First-principles data

[harmonic transition-state theory on rev-vdW-DF2] the reaction MoCpN(CO)* → MoCpN* + CO* on Mo(110) precovered with 10.7 O per nm², 1.12 nm² cell (remark: this method missed its lab check on clean surfaces' barriers; the layer rearranges into a higher form than its reference, and a lower one may exist; the layer has a lower arrangement that the search missed; the barrier may be far too high, as the path may not begin at the reactant's lowest pose): log10 of the forward rate constant in s⁻¹ (200 °C) = -2.6, log10 of the forward rate constant in s⁻¹ (300 °C) = 0.1, log10 of the forward rate constant in s⁻¹ (400 °C) = 2.1
[harmonic transition-state theory on optB88-vdW//rev-vdW-DF2] reaction Ru(cymene)(tmm)* → Ru(cyclo[C(CH(CH3)2)CHCHC(CH2)CHCH])(tmm)* + H* on Ru(0001) precovered with 7.5 NH per nm², 1.59 nm² cell, cymene: p-cymene, tmm: trimethylenemethane (remark: the same calculation in rev-vdW-DF2 missed its lab check on clean surfaces' barriers; the layer has a lower arrangement that the search missed; any barrier to entering the layer is left out; may be too fast, as any rise to the separated fragments isn't counted): log10 of the reaction probability per collision from the gas (300 °C, if the layer doesn't block it) = -3.7
[r2SCAN+rVV10] cluster of 4 cobalt atoms on the (101) face of α-cristobalite SiO₂ bearing 4.9 NH₂ groups per square nanometer (remark: the surface is metastable, as it has a lower form; this method missed its lab check; reactions weren't searched for, so a lower one may exist): energy of a form that breaks surface bonds, relative to the lowest intact form = -0.88 eV
[r2SCAN on HSE06 geometries] hexagonal BN, C(N)–Si(B) complex, at the measured lattice, charge +1, spin 1/2, about Cs symmetry, nucleus: N with 2 B at 1.44 to 1.45 Å and 1 Si at 1.67 Å, 2.76 Å from the atom with the most spin, mean of 2 alike (remark: in a test radical the isotropic part was over 25% off the all-electron value): isotropic ¹⁴N hyperfine coupling a = 2.42 MHz, axial ¹⁴N hyperfine coupling b (A∥ = a + 2b) = 1.28 MHz
[transition-state theory on HSE06-D3(BJ)//r2SCAN+rVV10] clean Si0.5Ge0.5(001)-2×1, strained to the lattice of Si (−2.0%), reaction SiH3CH3(g) → SiH2CH3* + H* (dissociative adsorption; SiH2CH3 goes to the Ge atom and H to the Si atom) at the two atoms of one dimer (bare Si and bare Ge), 2.36 nm² cell (remark: r2SCAN+rVV10 missed its lab check on barriers; one random arrangement of the alloy): log10 of the rate of crossing the barrier in s⁻¹ (from the gas at 1 Torr, per free site, 400 °C) = 3.8, log10 of the rate of crossing the barrier in s⁻¹ (from the gas at 1 Torr, per free site, 600 °C) = 3.5, log10 of the rate of crossing the barrier in s⁻¹ (from the gas at 1 Torr, per free site, 800 °C) = 3.3, log10 of the rate of crossing the barrier in s⁻¹ (from the gas at 1 Torr, per free site, 1000 °C) = 3.3, log10 of the rate constant of crossing the barrier in s⁻¹ (from the adsorbed state, 400 °C) = 9.1, log10 of the rate constant of crossing the barrier in s⁻¹ (from the adsorbed state, 600 °C) = 10.0
[DFT-PBEsol] non-crystalline Ta₅₄N₃₆O₁₀, melt-quench model (remark: a learned potential made the glass): typical distance from O to the nearest O = 2.62 Å, typical distance from O to the nearest N = 2.67 Å, typical distance from O to the nearest Ta = 2.02 Å, typical distance from N to the nearest N = 2.74 Å, typical distance from N to the nearest Ta = 2.04 Å, typical distance from Ta to the nearest Ta = 2.81 Å
[ωB97M(2) with measured sublimation enthalpies and rev-vdW-DF2's formation energy of the solid] reaction 1/2 [Cu(iPr-amd)]2(g) + 2 [AlH(CH3)2]2(g) → CuAl(s) + Al(iPr-amd)(CH3)2(g) + 2 Al(CH3)3(g) + 2 H2(g), iPr-amd: N,N'-diisopropylacetamidinate (remark: the same calculation in ωB97M-V missed its lab check): reaction enthalpy at 298 K = -0.86 eV
[HSE06 ΔSCF on r2SCAN+rVV10 geometries] hydroxylated α-Al₂O₃(11̄02) surface with 4.1 terminal and 4.1 bridging OH groups per nm², surface Al atom (bonded to 5 O, and to N of the adsorbate; 1.6 Å below the adsorbate-free surface's top heavy atom) beside intact adsorbed aniline, at a coverage of 0.82/nm² (remark: its calibration, in a metal, may not carry over): core-level Al 2p3/2 binding energy (from the vacuum level of the adsorbate-free surface, calibrated to one measured line) = 78.95 eV